## NaZn₃GaO₅ [P1, no. 1], gap: HSE06, wavelength: 589, thickness: 500
r2SCAN with independent particles and HSE06's gap, where absorption reaches 1 per μm results
E(α = 1 μm⁻¹): 3.15 eV

## Rb₆(TeO₃)TeF₂ [Cm, no. 8]
r2SCAN with independent particles and HSE06's gap, where absorption reaches 1 per μm results
E(α = 1 μm⁻¹): 3.43 eV

## actinium chloride (AcCl₃) [P6₃/m, no. 176], gap: HSE06, wavelength: 589, thickness: 500
r2SCAN with independent particles and HSE06's gap, where absorption reaches 1 per μm results
remark: by direct transitions alone, 0.49 eV above the indirect gap
E(α = 1 μm⁻¹): 6.87 eV

## silver orthovanadate (Ag₃VO₄) [R3c, no. 161], gap: HSE06, wavelength: 589, thickness: 500
r2SCAN with independent particles and HSE06's gap, where absorption reaches 1 per μm results
remark: by direct transitions alone, 0.41 eV above the indirect gap
E(α = 1 μm⁻¹): 2.77 eV

## GeS2 [Pnma], gap: HSE06, wavelength: 589, thickness: 500
r2SCAN with independent particles and HSE06's gap, where absorption reaches 1 per μm results
remark: 0.40 eV above the gap
E(α = 1 μm⁻¹): 2.80 eV

## KCu3Te2 [C2/m]
r2SCAN+rVV10 with independent particles and HSE06's gap, where absorption reaches 1 per μm results
remark: 0.45 eV above the gap
E(α = 1 μm⁻¹): 1.55 eV

## double perovskite Ba₂MgMoO₆
r2SCAN with independent particles and HSE06's gap, where absorption reaches 1 per μm results
remark: by direct transitions alone, 0.32 eV above the indirect gap
E(α = 1 μm⁻¹): 3.78 eV

## α-gallium fluoride, gap: HSE06, wavelength: 589, thickness: 500
r2SCAN with independent particles and HSE06's gap, where absorption reaches 1 per μm results
remark: by direct transitions alone, 0.26 eV above the indirect gap
E(α = 1 μm⁻¹): 8.01 eV

## baddeleyite-type niobium oxynitride [P2₁/c, no. 14]
r2SCAN with independent particles and HSE06's gap, where absorption reaches 1 per μm results
remark: by direct transitions alone, 0.27 eV above the indirect gap
E(α = 1 μm⁻¹): 3.03 eV

## Cu₂MoSe₄ [I4̄2m, no. 121]
r2SCAN+rVV10 with independent particles and HSE06's gap, where absorption reaches 1 per μm results
remark: by direct transitions alone, 0.29 eV above the indirect gap
E(α = 1 μm⁻¹): 1.82 eV

## CsMoAsO₆ [Ima2, no. 46]
r2SCAN with independent particles and HSE06's gap, where absorption reaches 1 per μm results
E(α = 1 μm⁻¹): 3.53 eV

## Hg₂B₅O₉Cl·H₂O [P1, no. 1], gap: HSE06, wavelength: 532, thickness: 500
PBEsol with independent particles and HSE06's gap, where absorption reaches 1 per μm results
remark: by direct transitions alone, 0.39 eV above the indirect gap
E(α = 1 μm⁻¹): 4.12 eV

## ordered K₀.₅Li₀.₅BeF₃ [I4, no. 79], gap: HSE06, wavelength: 589, thickness: 500
r2SCAN+rVV10 with independent particles and HSE06's gap, where absorption reaches 1 per μm results
remark: 0.37 eV above the gap
E(α = 1 μm⁻¹): 9.29 eV

## Rb₂AgP [Cmcm, no. 63]
r2SCAN+rVV10 with independent particles and r2SCAN+rVV10's gap, where absorption reaches 1 per μm results
E(α = 1 μm⁻¹): 1.76 eV

## Rb₂GaBiH₂ [Imm2, no. 44]
r2SCAN+rVV10 with independent particles and r2SCAN+rVV10's gap, where absorption reaches 1 per μm results
remark: by direct transitions alone, 0.17 eV above the indirect gap
E(α = 1 μm⁻¹): 1.56 eV

## K₂SnI₄ [C2/m, no. 12]
r2SCAN+rVV10 with independent particles and HSE06's gap, where absorption reaches 1 per μm results
E(α = 1 μm⁻¹): 2.55 eV

## magnesium metaborate (MgB₂O₄) [C2/c, no. 15], gap: HSE06, wavelength: 157, thickness: 500
r2SCAN with independent particles and HSE06's gap, where absorption reaches 1 per μm results
remark: by direct transitions alone, 0.31 eV above the indirect gap
E(α = 1 μm⁻¹): 9.06 eV

## NbSBr [R3m, no. 160]
an independent-particle absorption spectrum (r2SCAN+D4, shifted to HSE06's gap) results
remark: by direct transitions alone, 0.46 eV above the indirect gap
E(α = 1 μm⁻¹): 1.48 eV

## LiBa₂Fe₂N₃ [C2/c, no. 15], gap: own, wavelength: 589, thickness: 500
r2SCAN with independent particles and r2SCAN's gap, where absorption reaches 1 per μm results
remark: by direct transitions alone, 0.11 eV above the indirect gap
E(α = 1 μm⁻¹): 0.82 eV

## β-B2O3 [Cmc21], gap: HSE06, wavelength: 589, thickness: 500
r2SCAN with independent particles and HSE06's gap, where absorption reaches 1 per μm results
remark: by direct transitions alone, 0.29 eV above the indirect gap
E(α = 1 μm⁻¹): 10.92 eV

## NaMgSb [P4/nmm, no. 129]
r2SCAN+rVV10 with independent particles and r2SCAN+rVV10's gap, where absorption reaches 1 per μm results
remark: by direct transitions alone, 0.51 eV above the indirect gap
E(α = 1 μm⁻¹): 1.97 eV

## Ba₄LaSbTe₄ [I4/mmm, no. 139]
r2SCAN+rVV10 with independent particles and HSE06's gap, where absorption reaches 1 per μm results
E(α = 1 μm⁻¹): 0.73 eV

## γ-indium monoselenide [R3m, no. 160], gap: HSE06, wavelength: 589, thickness: 500
r2SCAN+rVV10 with independent particles and HSE06's gap, where absorption reaches 1 per μm results
E(α = 1 μm⁻¹): 1.24 eV

## SrRe2O8 [P4/nnc], gap: own, wavelength: 589, thickness: 500
r2SCAN with independent particles and r2SCAN's gap, where absorption reaches 1 per μm results
E(α = 1 μm⁻¹): 4.81 eV